Calculated properties

epsilon-InSe (space group P-6m2), sheet, 3 layers / HSE06@PBE / ionization potential (IP) 5.81 eV
HfO2 (space group P42/nmc), (100) surface, 3.6 Å film / optB88-vdW / ionization potential (IP) 6.65 eV
monoclinic SnGe$_3$Se$_2$Te$_2$(010) (space group Cm), 10.3 Å film / HSE06@PBE / ionization potential (IP) 4.79 eV
CuPt-ordered In$_{0.5}$Ga$_{0.5}$Sb(11$\bar{2}$0), 4.5 Å film / DFT (PBE) / ionization potential (IP) 4.83 eV